1. H/Si(110) surface, H-covered everywhere but the reaction site, reaction SiH3CH3(g) → SiH3* + CH3* (dissociative adsorption) at two top atoms that surface each other across a trough (bare Si and bare Si), periodic surface cell, 1.25 nm²: r2SCAN+rVV10 (remark: not checked against measurements) precursor-state adsorption energy before reaction (negative = bound) -0.23 eV, energy of the product relative to the separated reactants -2.21 eV
2. OH-covered amorphous SiO2 (4.1 nm⁻²), etch step (*O)SiF3 + H2O(g) → *OH + SiF3(OH)(g) (H2O breaking the last Si-O back bond; once the site has reacted with 1 HF), site with one Si atom initially bonded to three F (1.56, 1.57, 1.57 Å) and one O (1.59 Å), 1.45 nm² surface cell: RPBE//r2SCAN+rVV10 (remark: not checked against measurements; one patch of a glass that a learned potential made; one site of one small amorphous model; the surface is metastable, as it has a lower form) adsorption energy of the unreacted molecule (negative = exothermic) -0.42 eV, overall reaction energy, separated reactants to separated products -0.11 eV, ΔE (separated reactants → separated products, best site) -0.19 eV, energy of the adsorbed products relative to the separated reactants, before desorption -0.35 eV, desorption energy (E_des) of the gas-phase product 0.24 eV